Simulation summary

Formula, Space group, Method, Result
Fe7Co, Pmmm, r²SCAN, field gradient Vzz (Co) 1.02 ×10²¹ V/m²; field gradient's asymmetry (Co) 0.44; quadrupole coupling size (Co) 10.4 MHz; highest NQR line (Co) 2.18 MHz
BaMg2GeSi, I4mm, r²SCAN, field gradient Vzz (Ba) 7.35 ×10²¹ V/m²; field gradient's asymmetry (Ba) 0.00; quadrupole coupling size (Ba) 41.9 MHz; highest NQR line (Ba) 21.0 MHz; field gradient Vzz (Mg) 0.28 ×10²¹ V/m²; field gradient's asymmetry (Mg) 0.69
C14H8Mn2MoN12, P-1, r2SCAN+rVV10, field gradient Vzz (Mo) 11.5 ×10²¹ V/m²; field gradient's asymmetry (Mo) 0.69; quadrupole coupling size (Mo) 6.11 MHz; highest NQR line (Mo) 1.70 MHz
Ba2HgO2At2, C2/m, r2SCAN+rVV10, field gradient Vzz (Ba) 9.93 ×10²¹ V/m²; field gradient's asymmetry (Ba) 0.86; quadrupole coupling size (Ba) 56.7 MHz; highest NQR line (Ba) 31.7 MHz; field gradient Vzz (O) 12.8 ×10²¹ V/m²; field gradient's asymmetry (O) 0.01
MnFeSn4, I422, r²SCAN, field gradient Vzz (Sn) -13.7 ×10²¹ V/m²; field gradient's asymmetry (Sn) 0.20
CsHg2InI4, P1, r2SCAN+rVV10, field gradient Vzz (Cs) -1.95 ×10²¹ V/m²; field gradient's asymmetry (Cs) 0.54; quadrupole coupling size (Cs) 0.162 MHz; highest NQR line (Cs) 0.034 MHz; field gradient Vzz (In) -0.80 ×10²¹ V/m²; field gradient's asymmetry (In) 0.73
Ag2HgICl3, Cm, r2SCAN+rVV10, field gradient Vzz (I) 55.5 ×10²¹ V/m²; field gradient's asymmetry (I) 0.45; quadrupole coupling size (I) 923 MHz; highest NQR line (I) 267 MHz
CaMg2Zn3, P63/mmc, r²SCAN, field gradient Vzz (Ca) -0.90 ×10²¹ V/m²; field gradient's asymmetry (Ca) 0.00; quadrupole coupling size (Ca) 0.891 MHz; highest NQR line (Ca) 0.191 MHz; field gradient Vzz (Mg) 0.68 ×10²¹ V/m²; field gradient's asymmetry (Mg) 0.00
Mg2GeO4, Imma, r²SCAN, field gradient Vzz (Ge) -10.1 ×10²¹ V/m²; field gradient's asymmetry (Ge) 0.29; quadrupole coupling size (Ge) 47.8 MHz; highest NQR line (Ge) 7.92 MHz
Hf3TiRu4, Pmmm, r²SCAN, field gradient Vzz (Ti) -0.51 ×10²¹ V/m²; field gradient's asymmetry (Ti) 0.38; quadrupole coupling size (Ti) 3.05 MHz; highest NQR line (Ti) 0.644 MHz
PbCr5Se8, C2/m, r²SCAN, field gradient Vzz (Pb) -63.9 ×10²¹ V/m²; field gradient's asymmetry (Pb) 0.37
Sr2PtAl7, P-4m2, r²SCAN, field gradient Vzz (Sr) -1.20 ×10²¹ V/m²; field gradient's asymmetry (Sr) 0.51; quadrupole coupling size (Sr) 8.83 MHz; highest NQR line (Sr) 1.44 MHz
YB5O9, P21/c, r²SCAN, field gradient Vzz (Y) -5.44 ×10²¹ V/m²; field gradient's asymmetry (Y) 0.75
KYCdCl6, P-31c, r2SCAN+rVV10, field gradient Vzz (Cd) 0.107 ×10²¹ V/m²; field gradient's asymmetry (Cd) 0.00; field gradient Vzz (Cl) -5.38 ×10²¹ V/m²; field gradient's asymmetry (Cl) 0.73; quadrupole coupling size (Cl) 10.6 MHz; highest NQR line (Cl) 5.77 MHz
RaLaAlO4, P212121, r²SCAN, field gradient Vzz (Ra) 18.7 ×10²¹ V/m²; field gradient's asymmetry (Ra) 0.77; field gradient Vzz (La) 12.1 ×10²¹ V/m²; field gradient's asymmetry (La) 0.62; quadrupole coupling size (La) 60.2 MHz; highest NQR line (La) 12.4 MHz
Fe2CrO4, P41, r2SCAN+U, field gradient Vzz (Cr) 0.72 ×10²¹ V/m²; field gradient's asymmetry (Cr) 0.80; quadrupole coupling size (Cr) 2.61 MHz; highest NQR line (Cr) 1.44 MHz
Y2HfRh2, P4/mbm, r²SCAN, field gradient Vzz (Y) -6.34 ×10²¹ V/m²; field gradient's asymmetry (Y) 0.07; field gradient Vzz (Hf) 24.6 ×10²¹ V/m²; field gradient's asymmetry (Hf) 0.00; quadrupole coupling size (Hf) 2005 MHz; highest NQR line (Hf) 430 MHz
Y4PdZn2Al, R-3m, r²SCAN, field gradient Vzz (Pd) 2.26 ×10²¹ V/m²; field gradient's asymmetry (Pd) 0.00; quadrupole coupling size (Pd) 36.0 MHz; highest NQR line (Pd) 10.8 MHz; field gradient Vzz (Zn) 0.38 ×10²¹ V/m²; field gradient's asymmetry (Zn) 0.00
FrCuAmS3, Cmcm, r2SCAN+rVV10, field gradient Vzz (Fr) 18.5 ×10²¹ V/m²; field gradient's asymmetry (Fr) 0.77; field gradient Vzz (Cu) -0.58 ×10²¹ V/m²; field gradient's asymmetry (Cu) 0.74; quadrupole coupling size (Cu) 3.07 MHz; highest NQR line (Cu) 1.67 MHz
Gd2CF2, P-3m1, r²SCAN, field gradient Vzz (Gd) 4.74 ×10²¹ V/m²; field gradient's asymmetry (Gd) 0.07; quadrupole coupling size (Gd) 145 MHz; highest NQR line (Gd) 72.8 MHz; field gradient Vzz (C) -0.03 ×10²¹ V/m²; field gradient's asymmetry (C) 0.25
ZrFe4Au, F-43m, r²SCAN, field gradient Vzz (Zr) 0.00 ×10²¹ V/m²; field gradient Vzz (Fe) -6.51 ×10²¹ V/m²; field gradient's asymmetry (Fe) 0.00; field gradient Vzz (Au) 0.00 ×10²¹ V/m²
Ca2CrVO7, Cm, r2SCAN+U, field gradient Vzz (Ca) 2.52 ×10²¹ V/m²; field gradient's asymmetry (Ca) 0.85; quadrupole coupling size (Ca) 2.49 MHz; highest NQR line (Ca) 0.492 MHz; field gradient Vzz (Cr) 7.85 ×10²¹ V/m²; field gradient's asymmetry (Cr) 0.58
Ti3Nb3Ge2, R32, r²SCAN, field gradient Vzz (Ti) -0.77 ×10²¹ V/m²; field gradient's asymmetry (Ti) 0.54; quadrupole coupling size (Ti) 4.61 MHz; highest NQR line (Ti) 0.958 MHz; field gradient Vzz (Nb) 11.5 ×10²¹ V/m²; field gradient's asymmetry (Nb) 0.06
AgGaGeS4, I-4, r²SCAN, field gradient Vzz (Ag) 4.78 ×10²¹ V/m²; field gradient's asymmetry (Ag) 0.00; field gradient Vzz (Ga) -0.057 ×10²¹ V/m²; field gradient's asymmetry (Ga) 0.00; quadrupole coupling size (Ga) 0.237 MHz; highest NQR line (Ga) 0.118 MHz